First-principles data

We ran r2SCAN+U shifted to the HSE06 gap on CrAlNa2F8 in Cmmm and found that its E_onset (direct absorption, α = 1/μm) is 7.22 eV, its calculated optical absorption onset relative to Eg is 2.05 eV, its E_onset (direct absorption, α = 10/μm) is 8.46 eV, its direct absorption coefficient at 589 nm is 0.00 per μm and its theoretical maximum power conversion efficiency of a 0.5 μm thick solar cell from direct absorption is 0.0 %.
We ran r2SCAN+U shifted to the HSE06 gap on PbMn3C4O12 in R32 and found that its E_onset (direct absorption, α = 1/μm) is 5.26 eV, its calculated optical absorption onset relative to Eg is 0.24 eV, its E_onset (direct absorption, α = 10/μm) is 5.70 eV, its direct absorption coefficient at 589 nm is 0.00 per μm and its theoretical maximum power conversion efficiency of a 0.5 μm thick solar cell from direct absorption is 0.0 %.
We ran r2SCAN+rVV10 shifted to the HSE06 gap on InTlLi2Cl6 in R-3 and found that its E_onset (direct absorption, α = 1/μm) is 4.60 eV, its calculated optical absorption onset relative to Eg is 0.08 eV, its E_onset (direct absorption, α = 10/μm) is 4.88 eV, its direct absorption coefficient at 589 nm is 0.00 per μm and its theoretical maximum power conversion efficiency of a 0.5 μm thick solar cell from direct absorption is 0.0 %.
We ran r2SCAN shifted to the HSE06 gap on NASICON-type Ti4SnP6O24 and found that its E_onset (direct absorption, α = 1/μm) is 3.97 eV, its calculated optical absorption onset relative to Eg is 0.02 eV, its E_onset (direct absorption, α = 10/μm) is 4.03 eV, its direct absorption coefficient at 589 nm is 0.00 per μm and its theoretical maximum power conversion efficiency of a 0.5 μm thick solar cell from direct absorption is 0.0 %.
When BaCsB3O6 in P321 is calculated with r2SCAN shifted to the HSE06 gap, the E_onset (direct absorption, α = 1/μm) is 6.89 eV, the calculated optical absorption onset relative to Eg is 1.23 eV, the E_onset (direct absorption, α = 10/μm) is 8.03 eV, the direct absorption coefficient at 589 nm is 0.00 per μm and the theoretical maximum power conversion efficiency of a 0.5 μm thick solar cell from direct absorption is 0.0 %.
We ran r2SCAN+rVV10 shifted to the HSE06 gap on Cs4AuI3 in Cmmm and found that its E_onset (direct absorption, α = 1/μm) is 4.04 eV, its calculated optical absorption onset relative to Eg is 0.05 eV, its E_onset (direct absorption, α = 10/μm) is 4.06 eV, its direct absorption coefficient at 589 nm is 0.00 per μm and its theoretical maximum power conversion efficiency of a 0.5 μm thick solar cell from direct absorption is 0.0 %.
When UBr4F in I4/m is calculated with r2SCAN+rVV10 shifted to the HSE06 gap, the E_onset (direct absorption, α = 1/μm) is 3.04 eV, the calculated optical absorption onset relative to Eg is 0.33 eV, the E_onset (direct absorption, α = 10/μm) is 3.39 eV, the direct absorption coefficient at 589 nm is 0.00 per μm and the theoretical maximum power conversion efficiency of a 0.5 μm thick solar cell from direct absorption is 3.8 %.
We ran r2SCAN+rVV10 shifted to the HSE06 gap on C16H11ClO2 in P-1 and found that its E_onset (direct absorption, α = 1/μm) is 3.62 eV, its calculated optical absorption onset relative to Eg is 0.03 eV, its E_onset (direct absorption, α = 10/μm) is 3.68 eV, its direct absorption coefficient at 589 nm is 0.00 per μm and its theoretical maximum power conversion efficiency of a 0.5 μm thick solar cell from direct absorption is 0.8 %.